DFT results

Compound & Space group & System & Theory & Remark & Result \\
\hline
Mn$_2$VTiB$_2$ & #42 & +1.5% shear strain between [010] and [100] & r2SCAN meta-GGA & - & density of states within about 0.2 eV of the Fermi energy 0.609 states/eV per atom; DOS spin polarization near E$_F$ 0.20 %; largest local spin magnetic moment μ$_{spin}$ 1.927 μB \\
SnGe$_3$S$_2$Se$_2$ & #6 & +2.4% biaxial strain in the (001) plane & r2SCAN meta-GGA & - & calculated minimum direct energy gap 1.335 eV \\
SrAs$_2$O$_6$ & #162 & on the lattice of CaAs2O6 & DFT (PBE) & - & average nearest-neighbor distance 1.918 angstrom; mean Sr-site bond distance (CN = 6) 2.439 angstrom \\
WFeSn$_2$O$_6$ & #12 & - & PBE+U & - & unit cell dimension a 9.693 angstrom; unit-cell parameter b 5.698 angstrom; cell length c 6.107 angstrom; conventional-cell β 127.0 degrees \\
CuAuSn8 & C222 & - & MACE-MPA-0 (machine-learned potential) & - & lowest zone-centre optic mode frequency (negative when imaginary) 19.41 cm^-1 \\
NiCo$_3$Fe$_4$ & #65 & - & DFT-LDA & - & magnetization M 2.00 μ_B/atom \\
Sn2GeSiO6 & R3 & - & AM05 & - & conduction-band effective mass 0.87 mₑ \\
Sc2In3GaN6 & P4mm & - & PET-OMAD-S (machine-learned potential) & without LO-TO splitting & highest-frequency Γ mode without LO–TO splitting 692 cm^-1 \\